Computed values

At the r2SCAN meta-GGA level, the (311) surface of L12-ordered Au3Cu (film thickness 7.2 Å) shows a work function of 4.95 eV. At the SOGGA level, V3Al (space group P4/mmm) shows a density of states within about 0.2 eV of the Fermi level of 0.757 states/eV per atom and a mean Fermi velocity of 2.818 10⁵ m/s. According to DFT (PBEsol), S substituting for Cl (S_Cl) in cesium sodium yttrium chloride (space group Fm-3m) (1 of 24 replaced) has a net spin moment of the cell of 1 μB and a largest spin moment on one atom of 0.665 μB. According to r2SCAN meta-GGA, a neutral Zr-on-Ti antisite defect (Zr_Ti) (site 2 of 2) in Hf3Zr3Ti2N8 (space group Cm) (periodic cell with 48 atoms) has a density of states within about 0.4 eV of the Fermi level of 0.349 states/eV per atom. At the HSE06 hybrid DFT level, the (010) surface of TiBi2 (space group Fddd) (film thickness 5.1 Å) shows a work function of 4.08 eV. According to r2SCAN meta-GGA, a Bi-for-Ir substitution in NiAs-type IrSn (16.7% Bi) has a density of states within about 0.4 eV of the Fermi level of 0.468 states/eV per atom. At the r2SCAN meta-GGA level, the (10-10) surface of Ca2MgAg3 (space group P-3m1) (film thickness 4.3 Å) shows a mean distance to the nearest neighbour of 2.870 Å, a distance between the film's outermost nuclei of 3.423 Å and a shortest distance between two atoms of 2.797 Å. According to r2SCAN+rVV10, the (001) surface of V7W2Mo2 (space group C2/m) (film thickness 17.1 Å) has a work function of 4.24 eV. At the HISS+SOC level, In2Al3P3As2 (space group Cm) shows a calculated band gap of 2.23 eV. At the SG4 level, a neutral Ba-on-Sr antisite defect (Ba_Sr) (next to 2 Ba and 10 Sr) in Ba2Sr7 (space group P-31m) (supercell of 27 atoms, under strontium-rich conditions) shows a defect formation energy of -0.07 eV. At the DFT (PBEsol) level, Y5NiTe4 (space group I4/m) shows a density of states within about 0.4 eV of the Fermi level of 0.672 states/eV per atom. At the N12-SX level, the (010) surface of Cu2CdSiSSe3 (space group Cm) (film thickness 11.9 Å) shows an electron affinity of 3.87 eV. According to SevenNet-0 (machine-learned potential), a neutral missing F atom (v_F) in ReAgF6 (space group R-3) (supercell size: 32 atoms, reference: pure elements) has a defect formation energy of 3.65 eV. At the r2SCAN+SOC level, Ge substituting for Si in TiNb2Si2 (space group P4/mbm) (1 in 12) shows a density of states within about 0.4 eV of the Fermi level of 0.334 states/eV per atom. According to rev-vdW-DF2, F substituting for C (6-fold site) in rhombohedral Al4C3 (space group R-3m) (1 in 21) has a calculated widest gap near the Fermi level of 1.445 eV and a calculated gap between filled and empty levels of 0.000 eV. In the lab, undoped Al4C3 (R-3m) shows a band gap of 3.0 eV (approximate value). According to PET-MAD-S 1.6 (machine-learned potential), HfZr4BN4 (space group Cm) has a shear modulus (Hill average) of 152.1 GPa, a Young's modulus (Hill average) of 370.9 GPa, a highest zone-centre vibration of the computed cell of 622.5 cm⁻¹, an energy of mixing from Hf5BN4 and Zr5BN4 in the I4/m structure of -5.568 meV/atom, a Poisson's ratio (Hill average) of 0.219 and a longitudinal speed of sound in a polycrystal of 7.237 km/s. According to DFT (PBEsol), WNi2 (space group P6/mmm) has a lowest optical phonon at the zone centre (negative if imaginary) of 106.8 cm⁻¹. At the DFT-LDA level, Sb substituting for Al in beta1-Cu3Al (space group Fm-3m) (1 in 8) shows a density of states within about 0.4 eV of the Fermi level of 0.270 states/eV per atom. At the r2SCAN meta-GGA level, the (10-10) surface of Nb2Ni3Si (space group P63/mmc) (4.2 Å film) shows a mean distance to the nearest neighbour of 2.393 Å, a distance between the film's outermost nuclei of 2.643 Å and a shortest distance between two atoms of 2.323 Å. According to r2SCAN meta-GGA, Si substituting for In in InPS2Se2 (space group P1) (1 in 6) has a calculated widest gap near the Fermi level of 1.568 eV and a calculated gap between filled and empty levels of 0.000 eV. At the r2SCAN meta-GGA level, the (110) surface of monoclinic ZrO2 (space group P21/c) (10.9 Å film) shows an electron affinity of 1.87 eV. Experiment gives ZrO2 (phase not stated) an electron affinity of 2.5 eV. At the AM05 level, Cd9Hg6TeSe14 (space group Cm) shows a calculated gap between filled and empty levels of 0.043 eV. According to MS1, Ag substituting for K (Ag_K) in Fr2KFeF6 (space group Fm-3m) (1 of 4 replaced) (remark: doubtful: it includes the strain energy of another functional's geometry) has a substitution energy of 4.15 eV. According to BEEF-vdW, Pb substituting for Al (Pb_Al) in SrNiAl2 (space group R-3m) (1 of 16 replaced) (remark: doubtful: it includes the strain energy of another functional's geometry) has a substitution energy of 0.51 eV. At the r2SCAN meta-GGA level, Pd12AlCd3 (space group Im-3m) shows a density of 10.91 g/cm³, a mean distance to the nearest neighbour of 2.768 Å, a lattice constant a of 7.935 Å, a mean distance from Cd to its 12 nearest neighbours of 2.821 Å and a mean distance from Al to its 12 nearest neighbours of 2.759 Å. At the r2SCAN meta-GGA level, Co substituting for Cu (site 1 of 2) in La3Cu2BiO8 (space group P4mm) (1 in 4) (remark: doubtful) shows a spin polarisation near the Fermi level of -32.42 % and a net spin moment of the cell of 2.906 μB. According to SevenNet-l3i5 (machine-learned potential), the (11-20) surface of LaRuCo2 (space group R3m) (film thickness 6.2 Å) has a surface energy of 1.63 J/m². According to HSE06 hybrid DFT, the (100) surface of YCuBi2 (space group P4/nmm) (film thickness 6.7 Å) (remark: doubtful: it includes the strain energy of another functional's geometry) has a surface energy of 0.76 J/m². At the HSE06 hybrid DFT level, Pb substituting for Al (Pb_Al) (next to 7 Al, 6 Fe and 1 La) in LaFe5Al7 (space group C2) (1 of 14 replaced) shows a density of states within about 0.4 eV of the Fermi level of 0.288 states/eV per atom, a spin polarisation near the Fermi level of -23.53 %, a net spin moment of the cell of 25.03 μB and a largest spin moment on one atom of 2.936 μB. At the r2SCAN meta-GGA level, cadmium polonide (space group F-43m) shows a calculated gap between filled and empty levels of 0.000 eV. According to HSE03, H substituting for F (H_F) (site 2 of 3) in SbAuF6 (space group P-1) (1 of 24 replaced) has a calculated widest gap near the Fermi level of 3.126 eV and a calculated gap between filled and empty levels of 3.126 eV. According to r2SCAN+rVV10, a neutral W-on-S antisite defect (W_S) (site 5 of 7) in W3MoS7Se (space group Pm) (supercell size: 24 atoms, reference: pure elements) has a defect formation energy of 6.53 eV.